Al39HfN40 (space group Cm); r2SCAN meta-GGA; shear modulus μ 127 GPa; Young's modulus of elasticity 316 GPa
Hf2Ti7N9 (space group P-31m), no spin; r2SCAN meta-GGA; cell volume per atom 10.0 Å³ per atom
Al2TaMo2N6 (space group Cmcm); r2SCAN meta-GGA; ΔE_f -1.04 eV atom⁻¹
NaMgSF (space group Pnma); r2SCAN meta-GGA; bulk modulus 42 GPa
LiNb5O8 (space group P21/c); HSE06 with spin-orbit coupling; computed band-gap energy 0.23 eV
Zr3Pd4P3 (301) surface (space group Pnma); r2SCAN meta-GGA; work function 3.80 eV
Sn2Te2Se (space group R-3m); r2SCAN meta-GGA; magnetic moment 0.00 Bohr magnetons per atom
LiAlGeSiN4 (space group I-4), Mg_{Li} defect; a hydrogen-like model (on r2SCAN's band mass) (remark: a hydrogen-like estimate); dopant donor level below the CBM (HSE06) 0.08 eV; deepest defect energy level above the VBM or below the CBM, whichever is closer (DFT-HSE06) 0.08 eV
Ba2SnB6O12 (space group R-3), (0001) surface; DD-RSH-CAM, with the vacuum from r2SCAN; DD-RSH-CAM ionization energy (IE) of the lowest-energy facet 5.96 eV
Ta4Pt4C3 (space group P-3m1), no spin; r2SCAN meta-GGA; density 17.03 g cm⁻³; E_coh per atom 7.47 eV atom⁻¹; DOS at the Fermi level 0.714 per eV per atom
Ca2LaMg2Si2O8(AsO4) (space group I41/acd); r2SCAN meta-GGA; cell volume per atom 11.7 Å³ per atom
Ta6NiOs (space group Pm-3), (211) surface, no spin; r2SCAN meta-GGA; surface energy γ 2.96 J/m^2
Ag2Al3C (01-13) surface (space group P-3m1); r2SCAN meta-GGA; work function 3.99 eV
Ti3Ta2Ir3O (space group P63/mcm); DFT (PBEsol); magnetic moment 0.00 Bohr magnetons per atom
CrICl (011) surface (space group Pmmn); r2SCAN+rVV10; surface energy γ 0.15 J/m^2
Ta3V6Hg2B16 (0001) surface (space group R-3m); the study of adsorption in HSE06 (starting from r2SCAN's structures); HSE06 ΔE_ads(O) 2.54 eV
copper(I) selenide (Cu2Se) (space group P-1); r2SCAN meta-GGA; density 6.78 g cm⁻³; formation energy with respect to competing phases 36 meV atom⁻¹; E_coh per atom 3.56 eV atom⁻¹; vs experiment: Cu2Se (phase not stated): density 6.84 g/cm³ (294 K), cohesive energy 3.34 eV per atom (heats of formation)
ordered Sn0.125Ge0.125Si0.75 (space group R3m); HSE06 hybrid DFT; computed band-gap energy 0.72 eV
In2Ta3HS6 (space group P-3c1); r2SCAN+rVV10; density 6.59 g cm⁻³; E_coh per atom 5.23 eV atom⁻¹; DOS at the Fermi level 0.126 per eV per atom
Si8BC6N (space group P21/m); r2SCAN meta-GGA; bulk modulus 212 GPa
CaScO2 (space group R-3m); r2SCAN meta-GGA; density 4.01 g cm⁻³; formation energy with respect to competing phases 90 meV atom⁻¹; E_coh per atom 6.09 eV atom⁻¹; DOS at the Fermi level 0.32 per eV per atom
BiCu2SbSe4 (space group Pmn21); r2SCAN+D4; ΔE_f -0.27 eV atom⁻¹
MgIn2Se2S2 (space group Imma); r2SCAN+rVV10; ΔE_f -0.96 eV atom⁻¹
Sr2Pb3O8 (space group C2/m); r2SCAN meta-GGA; shear modulus μ 35 GPa; Young's modulus of elasticity 93 GPa
Sc2TiO5 (120) surface (space group P21/c); r2SCAN meta-GGA; surface energy γ 1.20 J/m^2
LiSr3AlSb2Se2 (10-2) surface (space group P21/c); r2SCAN+rVV10; surface energy γ 0.67 J/m^2
BiMg8RhSn14O40 (space group P1); HSE06 hybrid DFT; ΔE_f -1.83 eV atom⁻¹
lithium niobate-type zinc metagermanate; HSE06 hybrid DFT; ΔE_f -1.57 eV atom⁻¹
RbY2AsTe2 (space group P63/mmc); r2SCAN+rVV10; cell volume per atom 32.0 Å³ per atom
BiScO4 (space group Cmmm); r2SCAN+rVV10; bulk modulus 171 GPa
SrB2O4 (space group Pbcn); G₀W₀@r2SCAN; computed electronic energy gap E_g in the G0W0 approximation 8.33 eV
Ca3V17O20 (space group R-3m); r2SCAN+U; maximum on-site magnetic moment 2.25 Bohr magnetons; spontaneous magnetization 0.08 T; E(lowest non-FM order) − E(FM) -280 meV per magnetic atom